compound & space group & case & theory & remark & result \\
\hline
L12 Al3Sc & Pm-3m & In on Al's site & DFT-r2SCAN & not checked against measurements & lowest principal value of the force dipole tensor (positive when it dilates the crystal) 3.5 eV; intermediate eigenvalue of the elastic dipole tensor (positive for lattice expansion) 4.4 eV; largest principal value of the elastic dipole tensor (positive for lattice expansion) 4.4 eV \\
wurtzite aluminum nitride & - & defect pair of a hydrogen interstitial defect and an yttrium dopant on an aluminum site (H_i–Y_Al), lowest-energy structure taken separately for each charge & DFT-r2SCAN & not checked against measurements & minimum principal component of the elastic dipole tensor, charge state +1, Fermi level at the valence band maximum (positive for expansion) 16.9 eV; intermediate principal value of the elastic dipole tensor (positive = expansive) for charge state +1, Fermi level at the VBM 17.6 eV; largest principal value of the elastic dipole tensor in charge state +1 with the Fermi level at the VBM (positive for lattice expansion) 21.5 eV \\
rutile germania & P42/mnm & chlorine interstitial defect (Cl_i), minimum-energy geometry along the jump path & DFT-r2SCAN & a rival form or path lies close; not checked against measurements & minimum principal component of the elastic dipole tensor, charge state +1, Fermi level at the valence band maximum (positive for expansion) 3.5 eV; intermediate principal value of the elastic dipole tensor (positive = expansive) for charge state +1, Fermi level at the VBM 30.1 eV; largest principal value of the elastic dipole tensor in charge state +1 with the Fermi level at the VBM (positive for lattice expansion) 66.4 eV \\
InGaZnO4 & P2/m & Li on Zn's site next to Si on Ga's site, with its cations ordered, in its lowest form at each charge & DFT-r2SCAN & not checked against measurements & lowest principal value of the force dipole tensor at defect charge q = 0 (positive when it dilates the crystal) -9.1 eV; median of the three elastic dipole tensor eigenvalues for the defect with charge 0 (positive when the crystal tends to expand) -5.7 eV; elastic dipole tensor, max. principal value (q = 0, > 0 for expansion) -2.9 eV \\
alpha-quartz SiO2 & P3221 & interstitial Pd, in the lowest form on its migration path & DFT-r2SCAN & a rival form or path lies close; the supercell may bias an open shell's anisotropy; not checked against measurements & minimum principal component of the elastic dipole tensor, charge state +1, Fermi level at the valence band maximum (positive for expansion) 1.0 eV; intermediate principal value of the elastic dipole tensor (positive = expansive) for charge state +1, Fermi level at the VBM 2.1 eV; largest principal value of the elastic dipole tensor in charge state +1 with the Fermi level at the VBM (positive for lattice expansion) 6.2 eV \\
zinc-blende SiGe & F-43m & yttrium dopant on a silicon site (Y_Si), atomically ordered alloy, global-minimum geometry for each charge state q & DD-r²SCAN & not checked against measurements & minimum principal component of the elastic dipole tensor, charge state -1, Fermi level at the valence band maximum (positive for expansion) 4.6 eV; intermediate principal value of the elastic dipole tensor (positive = expansive) for charge state -1, Fermi level at the VBM 8.8 eV; largest principal value of the elastic dipole tensor in charge state -1 with the Fermi level at the VBM (positive for lattice expansion) 8.8 eV \\
m-zirconium dioxide & - & defect pair of an oxygen vacancy defect and a chlorine dopant on an oxygen site (Vac_O–Cl_O), minimum-energy geometry along the jump path & DFT-PBEsol & a rival form or path lies close; not checked against measurements & minimum principal component of the elastic dipole tensor, charge state +3, Fermi level at the valence band maximum (positive for expansion) 5.0 eV; intermediate principal value of the elastic dipole tensor (positive = expansive) for charge state +3, Fermi level at the VBM 10.1 eV; largest principal value of the elastic dipole tensor in charge state +3 with the Fermi level at the VBM (positive for lattice expansion) 16.3 eV \\
α-gallium(III) nitride & - & calcium interstitial defect (Ca_i), minimum-energy geometry along the jump path & DFT-PBEsol & not checked against measurements & minimum principal component of the elastic dipole tensor, charge state +2, Fermi level at the valence band maximum (positive for expansion) 16.2 eV; intermediate principal value of the elastic dipole tensor (positive = expansive) for charge state +2, Fermi level at the VBM 27.3 eV; largest principal value of the elastic dipole tensor in charge state +2 with the Fermi level at the VBM (positive for lattice expansion) 27.3 eV \\